First-principles data

trigonal Ta4 W5 (P-3m1), (10-10) surface plane, 3.9 Å film; DFT-HSE06; computed band gap: 0.00 eV
hexagonal In2 Pt1 Y6 (P-62m), aluminum substitutional on indium (AlIn), 1 in 6; mBEEF; substitution energy: 0.51 eV
orthorhombic Ba2 S3 Se1 Ti1 (Immm); DFT-PBEsol; energy of formation: -1.80 eV/atom
monoclinic Al3 Ga2 P5 (Cm); DFT-r2SCAN; energy of formation: -0.65 eV/atom
Ti2Pt (I4/mmm), (100) surface, 9.4 Å film; r²SCAN+SOC; work function: 3.76 eV
CaCu6Si2 (P4/mmm), neutral Si-on-Cu antisite (6-fold site), 36-atom cell; DFT-PBEsol; density of states within about 0.4 eV of the Fermi level: 0.300 states/eV per atom
hexagonal Cu1 Fe3 Sc2 (P6_3/mmc), (10-10) surface plane, 8.3 Å film; PBEsol+DMFT; computed band gap: 0.00 eV
hexagonal P2 Pd1 W1 (P6_3/mmc), carbon substitutional on phosphorus (CP), 1 in 16; r²SCAN+SOC; density of states within about 0.4 eV of the Fermi level: 0.254 states/eV per atom
tetragonal Al1 Hf1 Nb1 O6 (P4_2nm), nitrogen substitutional on oxygen (NO) (site 1 of 3), 8.33% N; DFT-HSE06; lattice constant a: 4.666 Å; lattice constant c: 9.154 Å; mean distance from the doped site to its 3 nearest neighbours: 2.077 Å; change in volume per atom: 0.847 %
tetragonal Mg1 Rh5 Zr4 (P4/mmm); SevenNet-0 (machine-learned potential) (remark: doubtful: it relaxed to a cell whose proportions differ from the given one's by over 8%); energy of formation: -0.75 eV/atom
NiSi (Pmmn), Bi substituting for Si, 1 in 16; r²SCAN+SOC (remark: doubtful: it includes the strain energy of another functional's geometry); substitution energy: 3.89 eV
Rb2LiCrBr6 (P-3m1), (10-10) surface, 6.3 Å film; PBEsol+SOC; ionization energy: 5.26 eV
monoclinic Li3TaO4 (lithium orthotantalate) (P2/c), neutral lithium vacancy (VLi) (site 1 of 6), 48-atom cell, from the pure elements; DFT-HSE06 (remark: doubtful: it includes the strain energy of another functional's geometry); defect formation energy: 5.28 eV
Ga3 S2 Se1, cadmium substitutional on gallium (CdGa) (site 4 of 6) in a sheet, 1 in 18; DFT-HSE06 (remark: doubtful); ionization energy: 6.38 eV
Ti2MoRu (P4/mmm), neutral Ru vacancy, 32-atom cell; OFR2; density of states within about 0.4 eV of the Fermi level: 0.975 states/eV per atom
trigonal Ca1 Mg2 S3 (P-3m1), (10-10) surface plane, 9.8 Å film; PBEsol+D3; electron affinity: 3.04 eV